Computed values

MoSeCl3 (space group C2/c, #15), at 300 K / r²SCAN+U+rVV10 / frequency at 50% cumulative lattice thermal conductivity 27 cm^-1 / frequency at 90% cumulative lattice thermal conductivity 77 cm^-1
Ag2CdSiSe3S (space group Cm) / r²SCAN + SOC (remark: The undoped crystal's own electrons and holes change the coefficient by 10 μV/K or more up to 10¹⁸ per cm³ at 900 K, and the second set's often at heavier doping and lower temperature too. Those values hang on the gap, and on giving electrons and holes the same relaxation time. r2SCAN usually makes a gap too narrow. HSE06 gives these bands a gap of 1.51 eV) / intrinsic carrier density at 600 K 3.3e+15 cm⁻³ / intrinsic carrier density at 900 K 1.4e+17 cm⁻³
BaLa2Ge2S8 (space group Cc, #9) / r²SCAN+rVV10 and r²SCAN / C44 12.7 GPa / C55 11.1 GPa / C66 13.9 GPa / C15 3.2 GPa / C25 0.7 GPa / C35 1.2 GPa
MgInGaSe4 (space group I-4, #82), at 600 K / r²SCAN+rVV10 / frequency at which the normalised accumulated lattice thermal conductivity for 100 nm crystallites reaches 50% 38 cm^-1 / frequency at which the normalised accumulated lattice thermal conductivity for 100 nm crystallites reaches 90% 82 cm^-1
MgZr4Rh (space group P4/mmm, #123) / DFT-r2SCAN / superconducting energy gap 0.080 meV / λL 68 nm / coherence length 700 nm / phonon-enhanced Sommerfeld coefficient 14 mJ/(K² mol of formula units) / spin-summed Fermi-level DOS 0.67 per eV per atom / unscreened plasma frequency 3.5 eV
Pt3Te2 (space group R32, #155) / DFT-r2SCAN / DOS at the Fermi level (SOC included) 0.31 per eV per atom
Ba2CuZnO2Se2 (space group P3m1), at 300 K / DFT-r2SCAN / median mean free path of heat-carrying phonons 15 nm / median vg (heat carriers) 1.8 km/s / median lifetime of heat-carrying phonons 8.1 ps
AgSn2(PO4)3 (space group R-3c) / DFT-r2SCAN / average volume per atom 14 Å³ per atom
magnesium hydrogen selenite (space group P2_1/c, #14) / DFT-r2SCAN / lattice dilation term of the bandgap temperature coefficient at 300 K 0.06 meV/K / zero-point lattice expansion (ZPLE) contribution to the band gap ZPR -13 meV / band gap shift at 300 K due to zero-point and thermal lattice expansion 0.00 meV
ScGeSbO6 (space group P4_2nm, #102) / DFT-r2SCAN (remark: signs depend on the cell's orientation) / r33 (ionic) 0.07 pm/V / r13 (ionic) -0.04 pm/V / r51 (ionic) 0.07 pm/V
MgAlO(PO4) (space group P21/c) / DFT-r2SCAN / avg. on-site spring constant k of Mg 166 N/m / avg. on-site spring constant k of Al 478 N/m / avg. on-site spring constant k of P 1062 N/m / avg. on-site spring constant k of O 367 N/m
Sm3AgSiS7 (space group P6_3, #173) / DFT-r2SCAN / powder SHG coefficient 3.21 pm/V / maximum SHG coefficient d for parallel pump and harmonic polarizations 5.75 pm/V / Miller δ 0.016 pm/V